r2SCAN+rVV10 gives polar orthorhombic (Pca2_1) Hf0.5Zr0.5O2, La on 3.12% of cation sites, Y on 3.12% of cation sites, compensating O vacancies on 1.56% of O sites (zero stress, single Hf15Zr15LaYO63 SQS, lowest-energy unconstrained switching path found, 32 f.u. reversed) (remark: not checked against measurements) a polarization switching barrier of 40.7 meV per formula unit. r2SCAN+rVV10 predicts that polar orthorhombic (Pca21) Hf0.5Zr0.5O2 with Ti on 6.25% of the cation sites ((001) film at 0% biaxial strain, one quasi-random Hf15Zr15Ti2O64 cell, lowest unconstrained path found for polarization reversal in 32 formula units) (remark: not checked against measurements) has a polarization switching barrier of 33.5 meV per formula unit. HSE06 on r2SCAN+rVV10 geometries gives wurtzite GaN carrying Be on the cation sublattice at 2.08% site occupancy and O on the anion sublattice at 2.08% site occupancy (stress-free, single Ga47BeN47O special quasirandom structure, collective polarization reversal through the hexagonal-BN-like intermediate) (remark: not checked against measurements) a polarization switching barrier of 477.4 meV per formula unit. r2SCAN+rVV10 predicts that polar o-ZrO2 with 3.12% of the cations replaced by Mg and 1.56% of the O sites left vacant as compensation ((001)-oriented film at 0% epitaxial strain, biaxial, one Zr31MgO63 special quasirandom structure, uniform switching in which polar layers become spacers and vice versa) (remark: not checked against measurements) has a polarization switching barrier of 40.7 meV per formula unit, a reaction energy of polarization switching, E_final − E_initial, without dopant rearrangement of 18.7 meV per formula unit and a Ps = ΔP/2 along the c axis of 49.8 μC/cm2.